Computed values

| compound | method | remark | result | observed |
|---|---|---|---|---|
| orthorhombic Ag2BaSnSe4(010) on a cubic GaAs(111)B substrate | r2SCAN+rVV10 with HSE06 band edges | - | valence band offset ΔE_v (positive if lower in GaAs) 0.84 eV; conduction band offset ΔE_c (positive if lower in GaAs) 0.41 eV | - |
| rhombohedral ScBO3(10-14) on a scheelite-type HfGeO4(001) substrate | r2SCAN+rVV10 with HSE06 band edges | - | valence band offset ΔE_v (positive if lower in HfGeO4) 0.31 eV; conduction band offset ΔE_c (positive if lower in HfGeO4) 0.39 eV | - |
| R-3m RbLaSe2(10-14) on P4mm PbTiO3(100) | r2SCAN+rVV10 with HSE06 band edges | - | valence band offset ΔE_v (positive if lower in PbTiO3) 1.29 eV; conduction band offset ΔE_c (positive if lower in PbTiO3) 1.30 eV | - |
| TiO2(112) (I4_1/amd) on an orthorhombic Bi2GeO5(100) substrate | r2SCAN+rVV10 with HSE06 band edges | - | valence band offset ΔE_v (positive if lower in Bi2GeO5) 0.16 eV | - |
| cubic InP(111)A on a cubic GaAs(111)B substrate, fit 3 | hybrid DFT (HSE06) | not checked against measurements | valence band offset ΔE_v (positive if lower in GaAs) -0.25 eV; conduction band offset ΔE_c (positive if lower in GaAs) -0.20 eV | the interface of InP with GaAs: conduction band offset = 0.43 eV (in size) |
| R-3m Sr2NI(10-14) on P21/m In6S7(001) | r2SCAN+rVV10 with HSE06 band edges | - | valence band offset ΔE_v (positive if lower in In6S7) -1.30 eV; conduction band offset ΔE_c (positive if lower in In6S7) 0.79 eV | - |
| Ia-3 Lu2O3(110) on P-43m Cu3TaTe4(110) | r2SCAN+rVV10 with HSE06 band edges | - | valence band offset ΔE_v (positive if lower in Cu3TaTe4) -2.12 eV; conduction band offset ΔE_c (positive if lower in Cu3TaTe4) 1.97 eV | - |
| orthorhombic Al4CO4(110) on a c-BN(111)B substrate | r2SCAN+rVV10 with HSE06 band edges | - | valence band offset ΔE_v (positive if lower in BN) -2.09 eV; conduction band offset ΔE_c (positive if lower in BN) -2.67 eV | - |
| tetragonal CuAlS2(110) on a tetragonal InGaAs2(100) [zincblende (110)] substrate | r2SCAN+rVV10 with HSE06 band edges | - | valence band offset ΔE_v (positive if lower in InGaAs2) -1.02 eV; conduction band offset ΔE_c (positive if lower in InGaAs2) 1.56 eV | - |
| Pnma GeSe(001) on I4/mmm Sr4As2O(001) | r2SCAN+rVV10 with HSE06 band edges | - | valence band offset ΔE_v (positive if lower in Sr4As2O) -0.33 eV; conduction band offset ΔE_c (positive if lower in Sr4As2O) -0.75 eV | - |
| chalcopyrite ZnSnSb2(110) on a tetragonal CdZnTe2(112) [zincblende (110)] substrate, fit 2 | hybrid DFT (HSE06) | not checked against measurements | valence band offset ΔE_v (positive if lower in CdZnTe2) 0.77 eV; conduction band offset ΔE_c (positive if lower in CdZnTe2) -0.41 eV | - |
| Ia-3 AgSbF6(110) on R-3c AlF3(10-14) | r2SCAN+rVV10 with HSE06 band edges | - | valence band offset ΔE_v (positive if lower in AlF3) 3.41 eV; conduction band offset ΔE_c (positive if lower in AlF3) -4.00 eV | - |
| Pnma Ca2GeO4(010) on Pbca HfO2(011) | r2SCAN+rVV10 with HSE06 band edges | - | valence band offset ΔE_v (positive if lower in HfO2) 0.12 eV; conduction band offset ΔE_c (positive if lower in HfO2) -0.44 eV | - |
| cubic PtP2(110) on a cubic GaN(110) substrate | r2SCAN+rVV10 with HSE06 band edges | - | valence band offset ΔE_v (positive if lower in GaN) 1.37 eV; conduction band offset ΔE_c (positive if lower in GaN) 0.13 eV | - |
| Imma Zn2SnO4(010) [spinel (110)] on Fm-3m Li2Se(110) | r2SCAN+rVV10 with HSE06 band edges | - | valence band offset ΔE_v (positive if lower in Li2Se) -1.27 eV; conduction band offset ΔE_c (positive if lower in Li2Se) -2.13 eV | - |
| I-4 ZnGa2S4(100) on P21/m ZrS3(001) | r2SCAN+rVV10 with HSE06 band edges | - | valence band offset ΔE_v (positive if lower in ZrS3) -1.14 eV; conduction band offset ΔE_c (positive if lower in ZrS3) 0.47 eV | - |
| cubic GaP(110) on a trigonal La2O2S(01-11) substrate | r2SCAN+rVV10 with HSE06 band edges | - | valence band offset ΔE_v (positive if lower in La2O2S) 1.49 eV; conduction band offset ΔE_c (positive if lower in La2O2S) -0.38 eV | - |
| cubic InAs(110) on a zinc-blende ZnTe(110) substrate | r2SCAN+rVV10 with HSE06 band edges | - | valence band offset ΔE_v (positive if lower in ZnTe) 0.15 eV | - |
| chalcopyrite CuInTe2(110) on a chalcopyrite AgAlTe2(110) substrate | r2SCAN+rVV10 with HSE06 band edges | not checked against measurements | valence band offset ΔE_v (positive if lower in AgAlTe2) 0.44 eV; conduction band offset ΔE_c (positive if lower in AgAlTe2) -0.69 eV | - |
| cubic BaF2(110) on a TiO2(110) (P4_2/mnm) substrate | r2SCAN+rVV10 with HSE06 band edges | - | valence band offset ΔE_v (positive if lower in TiO2) -1.65 eV; conduction band offset ΔE_c (positive if lower in TiO2) 3.81 eV | - |
| cubic CaSe(100) on a tetragonal BaO2(001) substrate | r2SCAN+rVV10 with HSE06 band edges | - | valence band offset ΔE_v (positive if lower in BaO2) 1.09 eV; conduction band offset ΔE_c (positive if lower in BaO2) 0.08 eV | - |
| orthorhombic Mg2SiO4(101) on a tetragonal Ba2ZnN2(001) substrate | r2SCAN+rVV10 with HSE06 band edges | - | valence band offset ΔE_v (positive if lower in Ba2ZnN2) -3.25 eV; conduction band offset ΔE_c (positive if lower in Ba2ZnN2) 2.34 eV | - |
| ferroelectric orthorhombic ZrO2(100) on a rhombohedral Ga2O3(01-12) substrate | r2SCAN+rVV10 with HSE06 band edges | - | valence band offset ΔE_v (positive if lower in Ga2O3) -0.41 eV; conduction band offset ΔE_c (positive if lower in Ga2O3) 0.45 eV | the interface of ZrO2 with Ga2O3: valence band offset = 0.3 eV (ZrO2's edge is the higher, single crystal, ZrO2 by ALD, XPS Kraut method), conduction band offset = 1.2 eV (ZrO2's edge is the higher, single crystal, ZrO2 by ALD, XPS Kraut method) |
| trigonal CaMg2As2(10-11) on a tetragonal Ba2CaWO6(001) substrate | r2SCAN+rVV10 with HSE06 band edges | - | valence band offset ΔE_v (positive if lower in Ba2CaWO6) 3.14 eV; conduction band offset ΔE_c (positive if lower in Ba2CaWO6) 0.74 eV | - |